{"compound": "GdNi3", "space_group": "R-3m, No. 166", "method": "r2SCAN", "elongation of the equilibrium crystal habit": 1, "flatness of the Wulff polyhedron": 1.084, "average surface energy of the equilibrium crystal shape [J/m²]": 1.76, "E_f of a 5 nm nanoparticle [eV per atom]": -0.130, "degree of sphericity of the equilibrium crystal habit": 0.97}
{"compound": "Rh7As", "space_group": "Fm-3m, No. 225", "method": "r2SCAN", "elongation of the equilibrium crystal habit": 1, "flatness of the Wulff polyhedron": 1, "Wulff area ratio A_{hkl}/A_total for the dominant form [%]": 56, "average surface energy of the equilibrium crystal shape [J/m²]": 2.01, "E_f of a 5 nm nanoparticle [eV per atom]": 0.139, "degree of sphericity of the equilibrium crystal habit": 0.94}
{"compound": "HfZrCu2Ga2", "space_group": "P-6m2", "method": "r2SCAN", "elongation of the equilibrium crystal habit": 1, "flatness of the Wulff polyhedron": 1.14, "average surface energy of the equilibrium crystal shape [J/m²]": 1.92, "E_f of a 5 nm nanoparticle [eV per atom]": -0.244, "degree of sphericity of the equilibrium crystal habit": 0.95}
{"compound": "V3B2", "space_group": "P4/mbm, No. 127", "method": "r2SCAN", "elongation of the equilibrium crystal habit": 1, "flatness of the Wulff polyhedron": 1.06, "Wulff area ratio A_{hkl}/A_total for the dominant form [%]": 37.7, "average surface energy of the equilibrium crystal shape [J/m²]": 3.73, "E_f of a 5 nm nanoparticle [eV per atom]": -0.512, "degree of sphericity of the equilibrium crystal habit": 0.96}
{"compound": "Mg7NiO8", "space_group": "P4/mmm, No. 123", "method": "r2SCAN", "elongation of the equilibrium crystal habit": 1, "flatness of the Wulff polyhedron": 1.036, "Wulff area ratio A_{hkl}/A_total for the dominant form [%]": 66, "average surface energy of the equilibrium crystal shape [J/m²]": 1.09, "E_f of a 5 nm nanoparticle [eV per atom]": -2.660, "degree of sphericity of the equilibrium crystal habit": 0.81}
{"compound": "Y7Ta3O18", "space_group": "P-1", "method": "r2SCAN", "elongation of the equilibrium crystal habit": 1.099, "flatness of the Wulff polyhedron": 1.11, "Wulff area ratio A_{hkl}/A_total for the dominant form [%]": 28, "average surface energy of the equilibrium crystal shape [J/m²]": 1.20, "E_f of a 5 nm nanoparticle [eV per atom]": -3.522}
{"compound": "epsilon-TiO", "method": "r2SCAN", "elongation of the equilibrium crystal habit": 1, "flatness of the Wulff polyhedron": 1.158, "Wulff area ratio A_{hkl}/A_total for the dominant form [%]": 57, "average surface energy of the equilibrium crystal shape [J/m²]": 1.79, "E_f of a 5 nm nanoparticle [eV per atom]": -2.656, "degree of sphericity of the equilibrium crystal habit": 0.93}
{"compound": "Sc6Co5", "space_group": "Immm, No. 71", "method": "r2SCAN", "elongation of the equilibrium crystal habit": 1.08, "flatness of the Wulff polyhedron": 1.04, "average surface energy of the equilibrium crystal shape [J/m²]": 1.661, "E_f of a 5 nm nanoparticle [eV per atom]": 0.008}
{"compound": "Zr2TcRh", "space_group": "Fm-3m, No. 225", "method": "r2SCAN", "elongation of the equilibrium crystal habit": 1, "flatness of the Wulff polyhedron": 1, "average surface energy of the equilibrium crystal shape [J/m²]": 2.274, "E_f of a 5 nm nanoparticle [eV per atom]": -0.393, "degree of sphericity of the equilibrium crystal habit": 0.96}
{"compound": "FeB-type MnB", "space_group": "Pnma", "method": "r2SCAN", "elongation of the equilibrium crystal habit": 1.05, "flatness of the Wulff polyhedron": 1.05, "Wulff area ratio A_{hkl}/A_total for the dominant form [%]": 30, "average surface energy of the equilibrium crystal shape [J/m²]": 2.751, "E_f of a 5 nm nanoparticle [eV per atom]": -0.285, "degree of sphericity of the equilibrium crystal habit": 0.94}
{"compound": "Ca3Fe2O7", "space_group": "Cmc2_1, No. 36", "method": "r2SCAN", "elongation of the equilibrium crystal habit": 1.04, "flatness of the Wulff polyhedron": 1.02, "Wulff area ratio A_{hkl}/A_total for the dominant form [%]": 25, "average surface energy of the equilibrium crystal shape [J/m²]": 0.973, "E_f of a 5 nm nanoparticle [eV per atom]": -2.343, "degree of sphericity of the equilibrium crystal habit": 0.90}
{"compound": "VTe", "space_group": "P4/nmm, No. 129", "method": "r2SCAN+rVV10", "elongation of the equilibrium crystal habit": 1, "flatness of the Wulff polyhedron": 2.85, "Wulff area ratio A_{hkl}/A_total for the dominant form [%]": 60, "average surface energy of the equilibrium crystal shape [J/m²]": 0.33}
{"compound": "Nd2MgSnO6", "space_group": "P21/c", "method": "r2SCAN+rVV10", "elongation of the equilibrium crystal habit": 1.02, "flatness of the Wulff polyhedron": 1.034, "Wulff area ratio A_{hkl}/A_total for the dominant form [%]": 29, "average surface energy of the equilibrium crystal shape [J/m²]": 1.69, "E_f of a 5 nm nanoparticle [eV per atom]": -2.940, "degree of sphericity of the equilibrium crystal habit": 0.94}
{"compound": "Ge2S", "space_group": "Cmcm", "method": "r2SCAN+D4", "elongation of the equilibrium crystal habit": 1.19, "flatness of the Wulff polyhedron": 4.35, "Wulff area ratio A_{hkl}/A_total for the dominant form [%]": 71, "average surface energy of the equilibrium crystal shape [J/m²]": 0.28, "E_f of a 5 nm nanoparticle [eV per atom]": -0.047, "degree of sphericity of the equilibrium crystal habit": 0.63}
{"compound": "ZrTiN", "space_group": "Pmmn, No. 59", "method": "r2SCAN", "elongation of the equilibrium crystal habit": 1.13, "flatness of the Wulff polyhedron": 1.04, "Wulff area ratio A_{hkl}/A_total for the dominant form [%]": 54, "average surface energy of the equilibrium crystal shape [J/m²]": 1.77, "E_f of a 5 nm nanoparticle [eV per atom]": -1.127, "degree of sphericity of the equilibrium crystal habit": 0.88}
{"compound": "Sc2RhGa", "space_group": "P4/mmm", "method": "r2SCAN+rVV10", "elongation of the equilibrium crystal habit": 1, "flatness of the Wulff polyhedron": 1.06, "average surface energy of the equilibrium crystal shape [J/m²]": 1.646, "E_f of a 5 nm nanoparticle [eV per atom]": -0.629, "degree of sphericity of the equilibrium crystal habit": 0.95}
{"compound": "La2Mn3CuGe4", "space_group": "P-4m2", "method": "r2SCAN", "elongation of the equilibrium crystal habit": 1, "flatness of the Wulff polyhedron": 1.41, "average surface energy of the equilibrium crystal shape [J/m²]": 1.03, "E_f of a 5 nm nanoparticle [eV per atom]": -0.455}
{"compound": "Cr3Al2B2", "space_group": "Cmmm, No. 65", "method": "r2SCAN", "elongation of the equilibrium crystal habit": 1.06, "flatness of the Wulff polyhedron": 1.03, "Wulff area ratio A_{hkl}/A_total for the dominant form [%]": 31, "average surface energy of the equilibrium crystal shape [J/m²]": 2.21, "E_f of a 5 nm nanoparticle [eV per atom]": -0.144}
{"compound": "CrB-type TiB", "method": "r2SCAN", "elongation of the equilibrium crystal habit": 1.03, "flatness of the Wulff polyhedron": 1.3, "Wulff area ratio A_{hkl}/A_total for the dominant form [%]": 48.8, "average surface energy of the equilibrium crystal shape [J/m²]": 2.65, "E_f of a 5 nm nanoparticle [eV per atom]": -0.652, "degree of sphericity of the equilibrium crystal habit": 0.89}
{"compound": "Sn2Te3", "space_group": "R-3m, No. 166", "method": "r2SCAN+rVV10", "elongation of the equilibrium crystal habit": 1, "flatness of the Wulff polyhedron": 2.11, "Wulff area ratio A_{hkl}/A_total for the dominant form [%]": 41, "average surface energy of the equilibrium crystal shape [J/m²]": 0.297, "E_f of a 5 nm nanoparticle [eV per atom]": -0.150, "degree of sphericity of the equilibrium crystal habit": 0.83}
{"compound": "Co2Ge3", "space_group": "C2/c, No. 15", "method": "r2SCAN", "elongation of the equilibrium crystal habit": 1.13, "flatness of the Wulff polyhedron": 1.212, "Wulff area ratio A_{hkl}/A_total for the dominant form [%]": 26, "average surface energy of the equilibrium crystal shape [J/m²]": 1.18, "E_f of a 5 nm nanoparticle [eV per atom]": 0.155, "degree of sphericity of the equilibrium crystal habit": 0.93}
{"compound": "Hf5CuSb3", "space_group": "P6_3/mcm, No. 193", "method": "r2SCAN", "elongation of the equilibrium crystal habit": 1.18, "flatness of the Wulff polyhedron": 1, "Wulff area ratio A_{hkl}/A_total for the dominant form [%]": 56, "average surface energy of the equilibrium crystal shape [J/m²]": 1.329, "E_f of a 5 nm nanoparticle [eV per atom]": -0.331, "degree of sphericity of the equilibrium crystal habit": 0.93}
{"compound": "GaAl8", "space_group": "I4/mmm", "method": "r2SCAN", "elongation of the equilibrium crystal habit": 1.01, "flatness of the Wulff polyhedron": 1, "Wulff area ratio A_{hkl}/A_total for the dominant form [%]": 56, "average surface energy of the equilibrium crystal shape [J/m²]": 0.92, "E_f of a 5 nm nanoparticle [eV per atom]": 0.142, "degree of sphericity of the equilibrium crystal habit": 0.95}
{"compound": "ThGeS", "space_group": "I4/mmm, No. 139", "method": "r2SCAN+rVV10", "elongation of the equilibrium crystal habit": 1, "flatness of the Wulff polyhedron": 1.52, "Wulff area ratio A_{hkl}/A_total for the dominant form [%]": 39, "average surface energy of the equilibrium crystal shape [J/m²]": 1.099, "E_f of a 5 nm nanoparticle [eV per atom]": -1.408, "degree of sphericity of the equilibrium crystal habit": 0.89}
{"compound": "Tl3Ca4O9", "space_group": "C2/m, No. 12", "method": "r2SCAN+rVV10", "elongation of the equilibrium crystal habit": 1.19, "flatness of the Wulff polyhedron": 1.045, "average surface energy of the equilibrium crystal shape [J/m²]": 0.96, "E_f of a 5 nm nanoparticle [eV per atom]": -1.898, "degree of sphericity of the equilibrium crystal habit": 0.90}
{"compound": "AlB2-type NbB2", "method": "r2SCAN+rVV10", "elongation of the equilibrium crystal habit": 1, "flatness of the Wulff polyhedron": 1.05, "Wulff area ratio A_{hkl}/A_total for the dominant form [%]": 100, "average surface energy of the equilibrium crystal shape [J/m²]": 2.13, "E_f of a 5 nm nanoparticle [eV per atom]": -0.605, "degree of sphericity of the equilibrium crystal habit": 0.88}
{"compound": "Mg3Pd", "space_group": "P6_3/mmc, No. 194", "method": "r2SCAN", "elongation of the equilibrium crystal habit": 1, "flatness of the Wulff polyhedron": 1.061, "Wulff area ratio A_{hkl}/A_total for the dominant form [%]": 27, "average surface energy of the equilibrium crystal shape [J/m²]": 0.95, "E_f of a 5 nm nanoparticle [eV per atom]": -0.256, "degree of sphericity of the equilibrium crystal habit": 0.97}
{"compound": "CaV3O5", "space_group": "Cmcm, No. 63", "method": "r2SCAN", "elongation of the equilibrium crystal habit": 1.22, "flatness of the Wulff polyhedron": 1.05, "Wulff area ratio A_{hkl}/A_total for the dominant form [%]": 35, "average surface energy of the equilibrium crystal shape [J/m²]": 1.32, "E_f of a 5 nm nanoparticle [eV per atom]": -2.617, "degree of sphericity of the equilibrium crystal habit": 0.896}
{"compound": "Ca2Au3Pb2", "space_group": "R-3m, No. 166", "method": "r2SCAN+rVV10", "elongation of the equilibrium crystal habit": 1, "flatness of the Wulff polyhedron": 1.086, "Wulff area ratio A_{hkl}/A_total for the dominant form [%]": 31, "average surface energy of the equilibrium crystal shape [J/m²]": 0.89, "E_f of a 5 nm nanoparticle [eV per atom]": -0.433, "degree of sphericity of the equilibrium crystal habit": 0.96}
{"compound": "Cu2SiTe3", "space_group": "Imm2, No. 44", "method": "r2SCAN+rVV10", "elongation of the equilibrium crystal habit": 1.05, "flatness of the Wulff polyhedron": 1.05, "Wulff area ratio A_{hkl}/A_total for the dominant form [%]": 21, "average surface energy of the equilibrium crystal shape [J/m²]": 0.499, "E_f of a 5 nm nanoparticle [eV per atom]": 0.014, "degree of sphericity of the equilibrium crystal habit": 0.94}
{"compound": "θ-Ni2Si", "method": "r2SCAN", "elongation of the equilibrium crystal habit": 1.03, "flatness of the Wulff polyhedron": 1, "Wulff area ratio A_{hkl}/A_total for the dominant form [%]": 36, "average surface energy of the equilibrium crystal shape [J/m²]": 1.936, "E_f of a 5 nm nanoparticle [eV per atom]": -0.318, "degree of sphericity of the equilibrium crystal habit": 0.96}
{"compound": "HfCoGa", "space_group": "P-62m, No. 189", "method": "r2SCAN", "elongation of the equilibrium crystal habit": 1, "flatness of the Wulff polyhedron": 1.05, "Wulff area ratio A_{hkl}/A_total for the dominant form [%]": 45, "average surface energy of the equilibrium crystal shape [J/m²]": 2.097, "E_f of a 5 nm nanoparticle [eV per atom]": -0.268, "degree of sphericity of the equilibrium crystal habit": 0.97}